Simulation summary

| Formula | Symmetry | System | Theory | Result |
|---|---|---|---|---|
| monoclinic ZrTi$_{3}$Si$_{2}$Ge$_{2}$ | Pm, monoclinic | - | HSE06 hybrid DFT | electronic density of states near the Fermi level (within about 0.2 eV) 0.289 states/eV per atom |
| orthorhombic TaRh$_{2}$B$_{4}$ | Immm, orthorhombic | under uniaxial strain of -1.5% in the [001] direction | r2SCAN meta-GGA | electronic density of states near the Fermi level (within about 0.2 eV) 0.208 states/eV per atom; total energy per atom referenced to zero strain 3.173 meV/atom; stress along the uniaxial loading direction (positive for tension) -7.282 GPa |
| ZrSeTe | P-3m1 | - | optB88-vdW | electronic density of states near the Fermi level (within about 0.2 eV) 0.270 states/eV per atom |
| ScAlGe | I4/mmm | - | SG4 | electronic density of states near the Fermi level (within about 0.2 eV) 0.406 states/eV per atom |
| orthorhombic Lu$_{2}$NiZn | Amm2, orthorhombic | - | GGA-PBEsol | electronic density of states near the Fermi level (within about 0.2 eV) 0.756 states/eV per atom; average v$_{F}$ 3.284 10⁵ m/s; modulus of rigidity (Hill average) 23.29 GPa; Young's modulus E in the Hill approximation 63.78 GPa; Hill-averaged Poisson ratio 0.369; isotropic aggregate V$_{P}$ 3.322 km/s |
| hexagonal PdIn | P6$_{3}$/mmc, hexagonal | - | LDA (VWN) | electronic density of states near the Fermi level (within about 0.2 eV) 0.368 states/eV per atom |
| monoclinic CsVTe$_{2}$ | C2/c, monoclinic | - | PBEsol+SOC | electronic density of states near the Fermi level (within about 0.2 eV) 0.822 states/eV per atom; highest spin moment of any atom 1.977 μ_B; largest absolute orbital contribution to an atom's magnetic moment 0.012 μ_B |
| tetragonal CuAg | I4$_{1}$/amd, tetragonal | - | r2SCAN meta-GGA | electronic density of states near the Fermi level (within about 0.2 eV) 0.281 states/eV per atom; average v$_{F}$ 11.89 10⁵ m/s; direction-averaged Drude plasma frequency 9.204 eV; ω$_{p}$ (basal plane) 9.201 eV; intraband plasma frequency ω$_{p}$ (E ∥ c) 9.209 eV; ρ$_{0λ}$ averaged over transport directions 7.647 10⁻¹⁶ Ω m² |
| hexagonal LaCaSi$_{4}$ | P6/mmm, hexagonal | - | r2SCAN-L | electronic density of states near the Fermi level (within about 0.2 eV) 0.503 states/eV per atom |
| trigonal RuAl$_{3}$ | P$\bar{3}$m1, trigonal | - | HSE06 hybrid DFT | electronic density of states near the Fermi level (within about 0.2 eV) 0.384 states/eV per atom |
| tetragonal IrIn$_{6}$ | P4/mmm, tetragonal | ε$_{biax}$ = -1.5% in the (110) plane | HSE06 hybrid DFT | electronic density of states near the Fermi level (within about 0.2 eV) 0.419 states/eV per atom; total energy per atom referenced to zero strain 2.914 meV/atom; half-trace of the in-plane stress tensor (compression negative) -1.496 GPa |
| trigonal Hf$_{2}$ZrVN$_{4}$ | P3m1, trigonal | - | HSE12 | electronic density of states near the Fermi level (within about 0.2 eV) 0.289 states/eV per atom |
| Si2S3 | R-3m | - | DFT-LDA | electronic density of states near the Fermi level (within about 0.2 eV) 0.208 states/eV per atom |
| tetragonal Ti$_{4}$WRu | P4/mmm, tetragonal | - | OFR2 | electronic density of states near the Fermi level (within about 0.2 eV) 1.505 states/eV per atom |
| orthorhombic ordered Sn$_{0.5}$Si$_{0.125}$Ge$_{0.375}$ | Pmm2, orthorhombic | [001], [100] shear strain component = +6.75% | rev-vdW-DF2 | electronic density of states near the Fermi level (within about 0.2 eV) 0.147 states/eV per atom; total energy per atom referenced to zero strain 13.02 meV/atom; shear stress component 2.007 GPa |
| CuS | F-43m | - | GGA-PBEsol | electronic density of states near the Fermi level (within about 0.2 eV) 0.785 states/eV per atom; average v$_{F}$ 5.125 10⁵ m/s |
| orthorhombic platinum digermanide | Pnnm, orthorhombic | ε$_{biax}$ = -1% in the (001) plane | HISS | electronic density of states near the Fermi level (within about 0.2 eV) 0.252 states/eV per atom; total energy per atom referenced to zero strain 4.015 meV/atom; half-trace of the in-plane stress tensor (compression negative) -3.508 GPa |
| tetragonal MoCo$_{8}$ | I4/mmm, tetragonal | - | GGA-PBEsol | electronic density of states near the Fermi level (within about 0.2 eV) 1.255 states/eV per atom; spin polarisation near the Fermi level -52.68 %; modulus of rigidity (Hill average) 122.3 GPa; Young's modulus E in the Hill approximation 315.4 GPa; second-order elastic constant C$_{11}$ 443.5 GPa; second-order elastic constant C$_{12}$ 95.37 GPa |
| monoclinic AuGeAs$_{2}$ | C2/m, monoclinic | - | r2SCAN+SOC | electronic density of states near the Fermi level (within about 0.2 eV) 0.309 states/eV per atom; average v$_{F}$ 9.104 10⁵ m/s |
| rhombohedral ZrTiCSe | R3m, rhombohedral | - | DFT-LDA | electronic density of states near the Fermi level (within about 0.2 eV) 0.172 states/eV per atom; average v$_{F}$ 3.289 10⁵ m/s |
| Co3Ru3MoTa | P4mm, tetragonal | - | r2SCAN meta-GGA | electronic density of states near the Fermi level (within about 0.2 eV) 0.768 states/eV per atom |
| tetragonal Ta$_{2}$AuZn | P4/mmm, tetragonal | - | rVV10 | electronic density of states near the Fermi level (within about 0.2 eV) 0.598 states/eV per atom; average v$_{F}$ 5.204 10⁵ m/s |
| rhombohedral HgBe$_{3}$S$_{3}$Te | R3m, rhombohedral | - | HSE06 hybrid DFT | electronic density of states near the Fermi level (within about 0.2 eV) 0.145 states/eV per atom |
| orthorhombic WAlO$_{4}$ | Cmmm, orthorhombic | ε$_{biax}$ = +3.6% in the (010) plane | HSE06 hybrid DFT | electronic density of states near the Fermi level (within about 0.2 eV) 0.066 states/eV per atom; total energy per atom referenced to zero strain 45.45 meV/atom; half-trace of the in-plane stress tensor (compression negative) 18.89 GPa |